First-principles data

crystal, space group, case, functional, remark, result
H-passivated 4H-SiC(0001) with one H atom per top-layer Si, -, "reaction Si-H* + HfCl4 → Si-Cl* + HfHCl3, 0.98 nm² periodic slab model", r2SCAN+rVV10, on the hexagonally stacked one of this polytype's two terraces; other bonds change too, bond distance of the new Si-Cl bond in the final state 2.07 angstrom
clean Si(001)-2×1 with rebonded SB steps, -, "reaction BH3(g) → BH2* + H* (dissociative adsorption) at two neighbouring rebonded atoms at a step's foot (bare Si and bare Si), 4.73 nm² cell", r2SCAN+rVV10, "not checked against measurements; a structure isn't fully relaxed; the steps were kept buckled, though a level form with spins is lower in some methods", product energy referenced to the separated reactants -2.33 eV
layered hexagonal (held flat) AlN with Zn on 4.17% of the cation sites and Hf on 4.17% of the cation sites, -, "stress-free, one quasi-random Al44Zn2Hf2N48 cell", r2SCAN+rVV10, -, cell volume normalized per cation site 19.91 Å^3; c/a axial ratio 1.264
gas-phase dissociative ionization e⁻ + AlH(iPr) → Al(iPr) + H⁺ + 2 e⁻, -, -, ωB97M-V//ωB97X-D3(BJ), not checked against measurements, "Eth (thermochemical, 0 K) 15.34 eV"
the gas-phase ligand exchange NbF5 + AlI3 → NbF4I + AlFI2, -, -, collision-limit rate theory on r2SCAN-D4//ωB97X-D3(BJ), "not checked against measurements; no saddle was found, and the real rate may be far lower", "log10 rate constant (upper bound, cm3 molecule-1 s-1, 100 °C, high-P limit) -9.9; log10 rate constant (upper bound, cm3 molecule-1 s-1, 200 °C, high-P limit) -9.8; log10 rate constant (upper bound, cm3 molecule-1 s-1, 300 °C, high-P limit) -9.7; log10 rate constant (upper bound, cm3 molecule-1 s-1, 400 °C, high-P limit) -9.7"
O-deficient site (V_O) with added N close to the a-HfO2/a-InGa3Zn2O8 interface, -, "a-HfO2 side of interface 1, d = 1.0 Å", HSE06, one site in one model; a metastable level; includes a wider rearrangement of the stack; this method missed its lab check, Fermi level above the amorphous InGa3Zn2O8 VBM at which charge states +3 and +2 have equal formation energy 2.78 eV; Fermi level above the amorphous InGa3Zn2O8 VBM at which charge states +2 and +1 have equal formation energy 2.41 eV; Fermi level above the amorphous InGa3Zn2O8 VBM at which charge states +1 and 0 have equal formation energy 2.48 eV
α-cristobalite SiO2(101) with 4.9 single silanols per nm², -, "etch step (*NH)2(*O)SiF + HF(g) + H2O(g) → (*NH)(*O)SiF2···*NH2 + H2O(g) (HF adding across the Si-N back bond, with H2O as the proton's relay; NH in place of two of the site's O neighbours), 1.63 nm² cell", transition-state theory on ωB97M-V//r2SCAN+rVV10 with a CCSD(T) cluster correction, r2SCAN+rVV10 missed its lab check on barriers, log10 of the kinetic constant in s⁻¹ for the adsorbed molecule passing over the barrier at 25 °C -4.9; log10 of the kinetic constant in s⁻¹ for the adsorbed molecule passing over the barrier at 250 °C 2.2; log10 of the kinetic constant in s⁻¹ for the adsorbed molecule passing over the barrier at 600 °C 5.9
cubic yttria, No. 206, "Pt atom occupying an Y lattice site, at the 24d position, 6 × O at ⟨d⟩ = 2.28 Å", HSE06, -, "minimum Pt–O interatomic distance in charge state 0 2.05 angstrom; Δr(Pt) from the lattice site, q = 0 0.14 angstrom; minimum Pt–O interatomic distance in charge state -1 2.00 angstrom; Δr(Pt) from the lattice site, q = -1 0.85 angstrom; minimum Pt–O interatomic distance in charge state -3 2.01 angstrom; Δr(Pt) from the lattice site, q = -3 1.33 angstrom"
amorphous Si3N4 surface with 4.3 NH2 and 4.3 NH groups per nm², -, "surface N atom (bonded to 3 Si; 3.7 Å below the adsorbate-free surface's top heavy atom) beside intact adsorbed Mo(NMe2)4, adsorbed at an areal density of 0.86/nm²", HSE06 ΔSCF on r2SCAN+rVV10 geometries, "its lab check passed, but had no case like this; one small patch, and a learned potential made the glass; the surface is metastable, as it has a lower form; partly dissociated, with a bond stretched by over 18%; a bond of the surface opens", N 1s XPS peak position on a binding-energy scale zeroed at the adsorbate-free surface's vacuum level and calibrated with one measured line 401.31 eV; N 1s core-level shift with respect to the substrate line 0.24 eV
surface reaction HBr* + O* → OH* + Br* on the Si-terminated Mo3Si(110) surface, -, -, optB88-vdW//rev-vdW-DF2, not checked against measurements, reaction energy at infinite separation of the adsorbed species -1.02 eV
cobalt aluminide, No. 221, "unsupported 0.8-nm-thick nanosheet with (110) faces, made, slab of 4 atomic layers, ordered H adlayer (8.9 atoms/nm²) on the top surface, 300 K, transport along [1-10]", RPBE on rescaled PBEsol geometries, not checked against measurements, Sharvin conductance per unit width 5.40 G₀/nm; ballistic conductance normalised to cross-sectional area 0.515 ×10¹⁵ S/m²; specific ballistic conductance (G/A) divided by its bulk value 1.23; electrical conductivity normalized to the bulk value for the same constant relaxation time 0.949; ballistic conductance relative to the clean film along the same crystal direction 0.938
L12 TiPd3, Pm-3m, r2SCAN structure, PBEsol, -, ρ₀λ product (constant mean free path approximation) 32.7 ×10⁻¹⁶ Ω m²